First-principles data

CaMnO3 (No. 140) / r2SCAN+U / volume: 10.3 A^3/atom
KMoS2 (No. 2) / HSE / calculated minimum direct band gap: 1.32 eV
TbNi2Si2 (No. 139) / GGA-PBE (remark: 4f moments left out) / magnetic moment per atom: 0.00 μB/atom
Tl2Hf3Se4Br6 (No. 148) / r2SCAN+rVV10 / heat of formation: -1.42 eV atom⁻¹
RbSnBr3 (No. 62) / r2SCAN+rVV10 / magnetic moment per atom: 0.00 μB/atom
Cs2AgAlF6 (No. 225) / HSE / calculated band gap: 5.70 eV
KB3O4F2 (No. 4) / GGA-PBE / heat of formation: -2.61 eV atom⁻¹
Y5Mo2O12 (No. 12) / r²SCAN / magnetic moment per atom: 0.00 μB/atom
MgBe4TeSe4 (No. 4), compare: mixture / LDA / volume in the local-density approximation: 18.94 A^3/atom / LDA-calculated formation enthalpy ΔHf at 0 K: -0.782 eV atom⁻¹
CsCaSb (P4/nmm) / r²SCAN / volume: 43.6 A^3/atom
UAl2 (P63/mmc) / r²SCAN / magnetic moment per atom: 0.00 μB/atom
Be2InF7 (No. 5) / GGA-PBE / density: 3.29 g/cm^3 / energy above the convex hull of competing phases: 22 meV atom⁻¹ / cohesive energy: 4.72 eV atom⁻¹